compound & symmetry & system & functional & remark & result \\
\hline
beta-Ga2O3 & C2/m & interstitial Pd, in the lowest form on its migration path & DFT (r2SCAN) & a rival form or path lies close; not checked against measurements & relaxation volume (charge state +2, electron reservoir at the VBM) 16.3 Å3; charge-state +2 relaxation volume, Fermi level pinned to the conduction band edge 30.7 Å3 \\
diamond cubic Si & Fd-3m & interstitial N next to interstitial O, in its lowest form at each charge & DD-r2SCAN & - & relaxation volume (charge state +1, electron reservoir at the VBM) 13.1 Å3; charge-state +1 relaxation volume, Fermi level pinned to the conduction band edge 10.4 Å3; (dE_f/dε_∥)_min over orientations, (001) biaxial strain, tension positive, q = +1, E$_F$ = E$_{VBM}$ -199 meV/%; largest (most positive) strain derivative of the formation energy among defect orientations, (001) biaxial tension, charge state +1, Fermi level at the valence band maximum 90 meV/%; minimum ∂E$_{form}$/∂ε over orientations, uniaxial tension along [110] with lateral relaxation, charge state +1, Fermi level at E$_v$ -143 meV/%; strain coefficient of the formation energy (tension positive) for uniaxial loading along [110] with free lateral relaxation, most positive over orientations, charge +1, Fermi level at E$_V$ 92 meV/% \\
Cu & Fm-3m, cubic & substitutional Br ($\mathrm{Br_{Cu}}$) & DFT (r2SCAN) & - & relaxation volume in a 216-site supercell 12.4 Å3; nearest defect atom–Cu distance 2.64 angstrom; net atomic charge of the Br defect atom from Bader analysis -0.46 e \\
Al$_5$Mo & R-3c, rhombohedral & antisite Al on the Mo sublattice ($\mathrm{Al_{Mo}}$) & DFT (r2SCAN) & - & relaxation volume in a 192-site supercell 5.7 Å3; nearest defect atom–Al distance 2.73 angstrom \\